DFT results

- Na3GaSe3 (P21/c): r²SCAN+rVV10 dNN(Ga–Se) 2.36 angstrom, dNN(Na–Se) 2.86 angstrom
- Y₅PTe₅ (C2/m): r²SCAN+rVV10 dNN(Y–P) 2.80 angstrom, dNN(Y–Te) 2.99 angstrom
- Ti₃Te₂Se₂ (C2/m): r2SCAN meta-GGA dNN(Ti–Se) 2.53 angstrom, dNN(Ti–Te) 2.82 angstrom
- MnAuTe₂ (P2₁/m): r²SCAN+rVV10 dNN(Au–Te) 2.59 angstrom, dNN(Mn–Te) 2.74 angstrom
- Li₂HgPdF₈ (Cmmm): r2SCAN meta-GGA dNN(Pd–F) 1.91 angstrom, dNN(Li–F) 1.98 angstrom, dNN(Hg–F) 2.07 angstrom
- Ti₃V₃Sn₂ (Pmm2): r2SCAN meta-GGA minimum Ti–Ti interatomic distance 2.54 angstrom, minimum V–V interatomic distance 2.54 angstrom, dNN(Ti–V) 2.56 angstrom, dNN(V–Sn) 2.85 angstrom
- La₂Pd₃Ga₄Ge (P4̄m2): r2SCAN meta-GGA dNN(Pd–Ga) 2.47 angstrom, dNN(Ga–Ge) 2.60 angstrom, dNN(La–Ga) 3.32 angstrom
- Ca₂Cu₅Zn₄ (Fmmm): r2SCAN meta-GGA dNN(Cu–Zn) 2.44 angstrom, dNN(Ca–Zn) 3.01 angstrom
- Ba₃Hf₂VO₉ (C2/m): r²SCAN+U dNN(V–O) 1.89 angstrom, dNN(Hf–O) 2.05 angstrom, dNN(Ba–O) 2.84 angstrom
- ordered Rb₁.₅K₀.₅AuSb (Pm): r²SCAN+rVV10 dNN(Au–Sb) 2.65 angstrom, dNN(K–Au) 3.53 angstrom, dNN(Rb–Au) 3.60 angstrom
- Hg2SnS2Br2 (P21/c): r²SCAN+rVV10 dNN(Hg–S) 2.36 angstrom, dNN(Sn–Br) 2.82 angstrom
- MgFe₃Al₉ (C2/m): r2SCAN meta-GGA dNN(Fe–Al) 2.48 angstrom, dNN(Mg–Al) 3.02 angstrom
- (N₂H₅)₂(C₆O₄Cl₂) (P2₁/c): r²SCAN+rVV10 dNN(H–N) 1.02 angstrom, dNN(C–O) 1.25 angstrom, minimum C–C interatomic distance 1.40 angstrom, dNN(C–Cl) 1.74 angstrom
- Pb₂CuNpS₅ (Cmc2₁): r2SCAN meta-GGA dNN(Cu–S) 2.27 angstrom, dNN(Np–S) 2.59 angstrom, dNN(Pb–S) 2.85 angstrom
- BaCdSbI (R3̄m): r²SCAN+rVV10 dNN(Cd–Sb) 2.92 angstrom, dNN(Ba–I) 3.40 angstrom
- Pd₄Se (P4̄2₁c): r2SCAN meta-GGA dNN(Pd–Se) 2.47 angstrom
- K₃Ag₃ZnF₈ (R3̄m): r2SCAN meta-GGA dNN(Zn–F) 2.05 angstrom, dNN(Ag–F) 2.46 angstrom, dNN(K–F) 2.57 angstrom
- Ba₃Ag₄Au₄ (Immm): r2SCAN meta-GGA dNN(Ag–Au) 2.74 angstrom, dNN(Ba–Au) 3.43 angstrom
- HfPS (Immm): r2SCAN meta-GGA minimum P–P interatomic distance 2.23 angstrom, dNN(Hf–S) 2.58 angstrom
- Ba₂InGa₂Sb₄ (C2/m): r²SCAN+rVV10 dNN(Ga–Sb) 2.71 angstrom, dNN(In–Sb) 3.14 angstrom, dNN(Ba–Ga) 3.51 angstrom
- MgCoZn (Imma): r2SCAN meta-GGA minimum Co–Co interatomic distance 2.46 angstrom, dNN(Co–Zn) 2.48 angstrom, dNN(Mg–Co) 2.84 angstrom
- Ba2Sr7 (P-31m): r2SCAN meta-GGA minimum Sr–Sr interatomic distance 4.33 angstrom, minimum Ba–Ba interatomic distance 4.36 angstrom, dNN(Ba–Sr) 4.36 angstrom
- YCo₉Zn₂ (P4/mbm): r2SCAN meta-GGA minimum Co–Co interatomic distance 2.27 angstrom, dNN(Co–Zn) 2.56 angstrom, dNN(Y–Co) 2.98 angstrom
- BaPd2Sb2 (I4/mmm): r²SCAN+rVV10 dNN(Pd–Sb) 2.68 angstrom, dNN(Ba–Pd) 3.63 angstrom